First-principles data

tetragonal InTe (I4/mcm) was studied in HSEsol, where its crystal density equals 6.45 g/cm³ and its formation energy ΔEcp relative to the most competing phases equals 71 meV/atom. In the lab, it shows a density of 6.29 g/cm³ (298 K).
Within DFT (r2SCAN), interstitial O (O_i) in rock salt InP is found to have a change in cell volume induced by one extra oxygen atom of 13.6 Å3 and a Δμ_tot of the cell upon incorporation of a single O atom of 0.00 μB.
Within r2SCAN+rVV10, monoclinic C3O3Rb (C2/m) is found to have a formation energy from the elements of -1.04 eV per atom.
Within RPBE, tetragonal CoLaSb2 (101) (P4/nmm) is found to have an E_ads(C) from RPBE of 3.121 eV, a CH3 adsorption energy (RPBE) of 0.61 eV and a RPBE-calculated ΔE_ads(C) − ΔE_ads(CH3) of 2.51 eV.
The (0001) surface of La6WO12 (R-3) was studied in r2SCAN+rVV10, where its ionization energy equals 5.55 eV.
Within hybrid DFT (HSE06), orthorhombic BaGeO3 (P2_12_12_1) is found to have a computed lowest direct bandgap of 5.58 eV, a crystal density of 4.98 g/cm³ and a formation energy ΔEcp relative to the most competing phases of 24 meV/atom. Experiment gives BaGeO3 (hexagonal) a density of 4.73 g/cm³.
tetragonal Ge7O32PbZr8 (I-4) (NSP calculation) was studied in hybrid DFT (HSE06), where its V/N equals 10.6 A^3/atom.
Within DFT (r2SCAN), rhombohedral Al12O24RaSe2Sr7 (R3m) is found to have a V/N of 17.8 A^3/atom.
monoclinic MgSb2Se4 (C2/m) was studied in DD-RSH-CAM with spin-orbit coupling, where its computed electronic band gap equals 1.56 eV.
Within DFT (r2SCAN), tetragonal NiPmSi3 (I4mm) is found to have an elastic shear modulus of 71 GPa and a modulus of elasticity in tension of 178 GPa.
luzonite Ga0.75Al0.25As was studied in DFT (r2SCAN), where its V/N equals 22.8 A^3/atom.
Within HSE06+D3, Si2Se (Cmcm) is found to have a computed electronic band gap of 0.41 eV.